DFT results

An ordered monolayer of the phosphonic acid C11H25O3P (R-PO(OH)2 → RPO3H* + ½ H2, R = undecyl) on clean (110) facet of RuAl (packing density 3.19 molecules/nm², 2 per supercell) was studied in BEEF-vdW on rev-vdW-DF2 geometries (remark: not checked against measurements; r2SCAN+rVV10's magnetism here may be an artefact), where its reaction energy per molecule (from the uncoated surface and the gas, negative if favourable) equals -2.17 eV and its work function of the uncoated surface equals 4.91 eV. Within GGA-PBEsol, a 5-atom tin cluster adsorbed on the α-cristobalite SiO₂(101) surface bearing 2.4 trimethylsiloxy and 2.4 OH groups per nm² (lowest-energy structure found, unreacted with the surface) (remark: the same calculation in r2SCAN+rVV10 missed its lab check; may include a change of the surface itself; includes a change of depth between the clusters; a cluster changed between flat and heaped in this method; the flat form isn't level) is found to have an energy to split into adsorbed clusters of 3 and 2 atoms of 4.27 eV. The etch step (*Ge)2(*GeH)Ge(OH) + HBr(g) → (*Ge)2GeBr(OH) + *GeH2 (HBr breaking the Ge-Ge dimer bond) on Ge(100)-(2×1) surface with one OH and one H per dimer (all OH on the same side of the dimer row) (reacting Ge with initial Ge–O 1.80 Å and Ge–Ge 2.44, 2.45, 2.51 Å, 2.51 Å bond cleaved, 1.28 nm² supercell) was studied in r²SCAN+rVV10, where its Ge-Br distance at the transition state (a bond that the reaction forms) equals 3.27 Å, its Ge-H distance at the transition state (a bond that the reaction forms) equals 1.76 Å, its Br-H distance at the transition state (a bond that the reaction breaks) equals 2.03 Å, its Ge-Ge distance at the transition state (a bond that the reaction breaks) equals 3.04 Å and its lower bound on the transition state's imaginary frequency equals 503 cm-1. Within r²SCAN+rVV10, the reaction Zr* + 4 F* + 2 H(Me2amd)(g) → Zr vacancy + ZrF2(Me2amd)2(g) + 2 HF(g) (Me2amd = N,N'-dimethylacetamidinate) at a top Zr atom (originally bonded to 6 F; already out on the surface, 6.4 Å from its lattice site) on fluorinated monoclinic ZrO₂(-111) surface at a F coverage of 18.0 nm⁻² (reconstructed surface, 1.33 nm² cell) (remark: this method missed its lab check on which materials etch; the last uptake includes an O atom's return to its site; the surface has many rebuilt forms, and lower ones may exist; the surface is metastable, as it has a lower form) is found to have an overall reaction energy per atom removed of 3.36 eV. Zn2SnO4 (P4122) with W on 12.5% of the Zn sites (3.1×10²¹ cm⁻³) (periodic array of neutral dopants, site beside 6 O, at the undoped r2SCAN lattice, site symmetry 2, no spin-orbit coupling) was studied in TASK on r²SCAN geometries (remark: the same calculation in HSE06 missed its lab check), where its optical effective mass of the electrons equals 0.670 m_e and its unscreened plasma energy equals 2.52 eV. Within transition-state theory on RPBE with r²SCAN+rVV10's prefactor, Al/Ag(111) (single adatom, 3% biaxial compression) (remark: not checked against measurements; the prefactor is assumed, and may be tenfold off) is found to have a rate per path of exchange with a surface atom (25 °C) of 950000 s⁻¹, a rate per path of exchange with a surface atom (100 °C) of 1.8e+07 s⁻¹, a rate per path of exchange with a surface atom (250 °C) of 5.4e+08 s⁻¹ and a rate per path of exchange with a surface atom (400 °C) of 3.5e+09 s⁻¹. Within HSE06-D3(BJ)//r²SCAN+rVV10, the reaction C2H5* → H* + C2H4(g) (β-hydride elimination; the group's β H atom goes to the As atom that bore the alkyl) at the two atoms of one dimer (As-C2H5 and bare As) on otherwise clean AlAs(001)-c(4×4)β (the block's central dimer, A_cell = 1.28 nm²) (remark: not checked against measurements; other bonds change too; the surface rearranged as it relaxed) is found to have an activation barrier (from the start of the path) of 2.02 eV and a reverse barrier (from the adsorbed products) of 0.66 eV. Within HSE06 on r²SCAN geometries, an O atom (bonded to 3 Ga at 1.80 to 1.99 Å) in Ga₂O₃ in the amorphous phase (quenched sample no. 7, free of defects) (remark: such values missed their lab check; a learned potential made the glass) is found to have a quadrupole coupling C_Q of ¹⁷O of 4.02 MHz. Al₃Sc (L12, Cu3Au structure type), Σ5 (310)[001] symmetric tilt GB, Ni on Sc site (area per solute atom of 1.06 nm²) was studied in GGA-PBEsol (remark: not checked against measurements), where its Rice-Wang change in the work of separation per solute atom (negative if embrittling) (solute left where the cleavage finds it) equals 0.85 eV. a 6-atom Zn cluster on bare wurtzite ZnO(10-10) (unreacted with the surface) was studied in rev-vdW-DF2 (remark: the same calculation in r2SCAN+rVV10 missed its lab check; a larger cell may hold a lower, longer shape), where its energy of the heaped or upright form less the flat-lying form equals -0.01 eV. Within r²SCAN, O_i near the a-Al₂O₃/a-InGaZnO₄ interface (1.5 Å into the amorphous InGaZnO4 from interface 2, bonded to 1 In + 2 O at charge +2, bonded to 1 Al + 1 Ga + 1 In + 1 Zn at charge -2) (remark: one site in one model; includes a wider rearrangement of the stack; not converged with the cell's size; its depth differs with its charge; the same calculation in HSE06 missed its lab check) is found to have an effective correlation energy U (charge -1) of -0.29 eV. Within RPBE, a lone Pd adatom on the Ru(0001)-(1×1)-H surface with H at the fcc sites (remark: the same calculation in r2SCAN+rVV10 missed its lab check on barriers) is found to have a hopping diffusion barrier in the easiest direction of 0.306 eV. a wurtzite GaN(0001) film sandwiched between N-terminated HfN(111) electrodes under short-circuit conditions (8 cation layers, mismatch taken up by straining the rock-salt HfN, abrupt interfaces, no domain walls) was studied in r²SCAN+rVV10 (remark: this method missed its lab check; an electrode reconstructed; sensitive to the k-mesh; a band edge is near the Fermi level in r2SCAN+rVV10, so carriers may spill into the film; electrons in the film probably pin an interface's barrier; includes any change in the interface's bonding), where its change in the electron barrier on polarization switching (pointing away from the electrode minus toward it) equals -0.38 eV. HCOOH* → HCO* + OH* on the Mo(321) surface with 1.2 PhEt nm⁻² preadsorbed (1.67 nm² cell, PhEt: ethylbenzene) was studied in harmonic transition-state theory on r²SCAN+rVV10//rev-vdW-DF2 (remark: the same calculation in rev-vdW-DF2 missed its lab check on clean surfaces' barriers), where its log10 of the forward rate constant in s⁻¹ (200 °C) equals 10.0, its log10 of the forward rate constant in s⁻¹ (300 °C) equals 10.5, its log10 of the forward rate constant in s⁻¹ (400 °C) equals 10.9 and its log10 of the backward rate constant in s⁻¹ (300 °C, per site at unit coverages) equals -6.2. Within rev-vdW-DF2, Co(iPr-dad)2 adsorbed on Si-terminated CoSi2(111) precovered with 6.1 Co per nm² (1.49 nm² cell, iPr-dad: 1,4-diisopropyl-1,4-diazabutadiene) (remark: this method missed its lab check on clean surfaces) is found to have an adsorption energy (negative if bound) of -3.51 eV. Within RPBE//rev-vdW-DF2, the reaction CHCHCCHCH* + O* → CHCHCCHC* + OH* on Ir(100) (remark: a lower minimum lies just before the saddle) is found to have an activation barrier from the separately adsorbed reactants of 0.74 eV. Be on Zr's site in monoclinic ZrO2 (P21/c) (net spin 1 μB at charge -1 and 0 μB at charge -2) was studied in HSE (remark: it has rearranged away from the named sites; one charge is never the lowest (negative U); such energies were too low in their lab check), where its vertical emission energy if radiative (electron capture at charge -1) equals 2.79 eV. A Ge substitutional on Y next to a N substitutional on O in bixbyite yttrium oxide (charge +3, spin 1/2, on the Y site with 6 O at a mean 2.28 Å, about C1 symmetry, nucleus: O with 1 N at 1.35 Å and 3 Y at 2.42 to 2.69 Å, 1.35 Å from the atom with the most spin) was studied in PBEsol on HSE06 geometries, where its isotropic ¹⁷O hyperfine coupling a equals -9.98 MHz, its axial ¹⁷O hyperfine coupling b (A∥ = a + 2b) equals -42.0 MHz, its quadrupole coupling eQVzz/h of ¹⁷O equals -10.9 MHz and its net spin on the atom (in its Voronoi cell) equals 0.248 electrons. Within ωB97M-V//ωB97X-D3(BJ), Co(SiH₃)(CO)₃⁺ (rearranged isomer) → Co(SiH₃)(CO)₂ + CO⁺, gas phase (remark: not checked against measurements; unsure, as CCSD(T) disagrees; the double hybrid and the other functionals disagree; a ground state's spin is unsure) is found to have a dissociation energy at 0 K of 8.23 eV. An interstitial Ta atom in bixbyite lanthanum oxide was studied in r²SCAN with HSE06 band edges (remark: a lower state may be missing; spin-orbit coupling matters here, and is left out; less sure for a partly filled d or f shell; r2SCAN misplaces the host's 4f levels; a charge may not be stable; the host's gap may be too narrow), where its transition level above valence band (+3/+2) equals 3.38 eV, its transition level below conduction band (+3/+2) equals 1.54 eV, its transition level above valence band (+2/+1) equals 4.00 eV, its transition level below conduction band (+2/+1) equals 0.92 eV, its transition level above valence band (+1/0) equals 4.20 eV and its transition level below conduction band (+1/0) equals 0.72 eV. a-InGaZnO₄ (cooled at 270 K/ps) with interstitial H (averaged over samples, Fermi level at EC, chemical potential from ½H₂) was studied in HSE06 (relaxed in HSE06) (remark: a learned potential made the glass; the activation energy is too high, to judge by measurements), where its lowest formation energy plus long-range migration barrier (charge +1) equals 0.25 eV. Al(CH3CH(CH2)CH3)2(Me-amd) adsorbed on Al-terminated NiAl(100) (Me-amd: N,N'-dimethylacetamidinate) was studied in optB88-vdW//rev-vdW-DF2 (remark: the same calculation in rev-vdW-DF2 missed its lab check; some starts fell apart, so it may be short-lived), where its adsorption energy (negative if bound) equals -3.22 eV and its formation energy (against Al(s), CH4(g), NH3(g) and H2(g)) equals 4.87 eV. La on Hf's site in a stack of monoclinic HfO₂(010) between TiN(001) electrodes with 3.7 more O per nm² (in monoclinic HfO₂, 8.4 Å from the outermost electrode layer at interface 1, site with 7 O nearest neighbours, areal density 9.4×10¹³ cm⁻²) was studied in LAK (remark: one site in one model; not checked against measurements), where its formation energy at the electrode's Fermi level (against double hcp La and hcp Hf) equals 1.87 eV. Within PBEsol on r²SCAN geometries, an extra V atom in amorphous TiB2 (relaxed from the largest voids, mean over sites) (remark: the same calculation in r2SCAN missed its lab check; a learned potential made the glass; the glass settled further at some sites; other atoms move most in some hops; some hops don't start from their lowest state; single hops understate the barrier to diffusion) is found to have a barrier of the easiest single hop of 2.30 eV and a solution energy at the easiest hop's saddle (against bulk V) of 1.06 eV.